Computed values

1. Br6 Cs1 Li1 Te1 (P312): PBEsol+D3 c44 4.64 GPa, maximum zone-centre phonon frequency ω_max of the modelled cell 302.4 cm⁻¹, νH 0.386, longitudinal sound speed in the polycrystalline material 2.225 km s⁻¹, speed of sound (shear waves, polycrystal) 0.959 km s⁻¹, Debye temperature derived from elastic moduli 97.40 K
2. TaMo2Pt (P42/mmc): MACE-MPA-0 (machine-learned potential) c44 57.07 GPa, νH 0.365, longitudinal sound speed in the polycrystalline material 5.123 km s⁻¹, speed of sound (shear waves, polycrystal) 2.364 km s⁻¹, Debye temperature derived from elastic moduli 313.6 K
3. Ga2 Ir1 Ru1 (P4/mmm): PET-MAD-S 1.6 (machine-learned potential) c44 88.09 GPa, νH 0.297, longitudinal sound speed in the polycrystalline material 4.921 km s⁻¹, speed of sound (shear waves, polycrystal) 2.644 km s⁻¹, Debye temperature derived from elastic moduli 368.1 K
4. Mn2 Pd1 Pt1 (P4/mmm): SevenNet-0 (machine-learned potential) (remark: not the ground state) c44 74.25 GPa, νH 0.408, longitudinal sound speed in the polycrystalline material 4.240 km s⁻¹, speed of sound (shear waves, polycrystal) 1.670 km s⁻¹, Debye temperature derived from elastic moduli 227.4 K
5. Cd1 K1 Rb1 Te2 (I-4m2): PET-MAD-S 1.6+D3(BJ) (machine-learned potential) c44 0.87 GPa, νH 0.388, longitudinal sound speed in the polycrystalline material 2.314 km s⁻¹, speed of sound (shear waves, polycrystal) 0.991 km s⁻¹, Debye temperature derived from elastic moduli 99.26 K
6. Bi1 O1 S1 (I4/mmm): PET-OMAD-S (machine-learned potential) c44 9.23 GPa, νH 0.356
7. MgScAgNi (F-43m): HSE c44 36.17 GPa, νH 0.345, longitudinal sound speed in the polycrystalline material 4.713 km s⁻¹, speed of sound (shear waves, polycrystal) 2.295 km s⁻¹, Debye temperature derived from elastic moduli 298.2 K
8. Cd1 Hg5 S2 Te4 (P3m1): GGA-PBEsol c44 11.85 GPa, νH 0.361, longitudinal sound speed in the polycrystalline material 2.906 km s⁻¹, speed of sound (shear waves, polycrystal) 1.355 km s⁻¹, Debye temperature derived from elastic moduli 144.2 K
9. Al1 Ca2 Si1 Zn2 (P-6m2): PET-OMAD-S (machine-learned potential) c44 38.00 GPa, νH 0.238, longitudinal sound speed in the polycrystalline material 4.927 km s⁻¹, speed of sound (shear waves, polycrystal) 2.890 km s⁻¹, Debye temperature derived from elastic moduli 345.7 K
10. Ag1 Ba1 Bi1 Mg1 (F-43m): GGA-PBEsol c44 2.93 GPa, νH 0.418, longitudinal sound speed in the polycrystalline material 2.607 km s⁻¹, speed of sound (shear waves, polycrystal) 0.976 km s⁻¹, Debye temperature derived from elastic moduli 108.0 K
11. In1 Na1 Te2 (R-3m): PET-OMat-S (machine-learned potential) c44 14.92 GPa, νH 0.274, longitudinal sound speed in the polycrystalline material 3.036 km s⁻¹, speed of sound (shear waves, polycrystal) 1.693 km s⁻¹, Debye temperature derived from elastic moduli 178.2 K
12. Al1 Rh3 Sr2 (R-3m): PET-OMat-S (machine-learned potential) c44 24.87 GPa, νH 0.327, longitudinal sound speed in the polycrystalline material 4.359 km s⁻¹, speed of sound (shear waves, polycrystal) 2.211 km s⁻¹, Debye temperature derived from elastic moduli 273.0 K
13. Na1 Rb5 S2 Te1 (P4/mmm): SevenNet-l3i5 (machine-learned potential) c44 2.74 GPa, maximum zone-centre phonon frequency ω_max of the modelled cell 329.6 cm⁻¹, νH 0.350, longitudinal sound speed in the polycrystalline material 2.958 km s⁻¹, speed of sound (shear waves, polycrystal) 1.421 km s⁻¹, Debye temperature derived from elastic moduli 129.1 K
14. Ga3 Pd1 Sr2 (P-6m2): PET-OMat-S (machine-learned potential) c44 22.23 GPa, νH 0.291, longitudinal sound speed in the polycrystalline material 3.512 km s⁻¹, speed of sound (shear waves, polycrystal) 1.908 km s⁻¹, Debye temperature derived from elastic moduli 214.6 K
15. Rh3AuAl4 (P4/mmm): PET-OMat-S (machine-learned potential) c44 59.27 GPa, νH 0.323, longitudinal sound speed in the polycrystalline material 5.271 km s⁻¹, speed of sound (shear waves, polycrystal) 2.696 km s⁻¹, Debye temperature derived from elastic moduli 370.6 K
16. C5 Pb1 Si4 (I-4m2): PET-MAD-S 1.6+D3(BJ) (machine-learned potential) c44 163.4 GPa, νH 0.207, longitudinal sound speed in the polycrystalline material 8.331 km s⁻¹, speed of sound (shear waves, polycrystal) 5.065 km s⁻¹, Debye temperature derived from elastic moduli 735.1 K